CsZnP in P4/nmm
functional: G0W0 with spin-orbit coupling
computed band-gap energy: 1.0 eV

Lu2O2S in P-3m1
functional: r2SCAN+rVV10
formation energy from the elements: -3.5 eV per atom